First-principles data

According to PBEsol ΔSCF on r²SCAN+rVV10 geometries, a surface W atom (bonded to 10 W, and to 2 C and Ru of the adsorbate; 0.1 Å below the adsorbate-free surface's top heavy atom) beside intact adsorbed tricarbonyl(2,3-dimethylbutadiene)ruthenium on bare W(110) (coverage 0.88 per nm²) (remark: its lab check passed, but had no case like this; at best metastable, as a reacted form is lower) has a W 4f7/2 core-level binding energy (CLBE, Fermi-level reference, aligned to one measured peak) of 30.94 eV and an EB(W 4f7/2) − EB(substrate W 4f7/2) of -0.45 eV.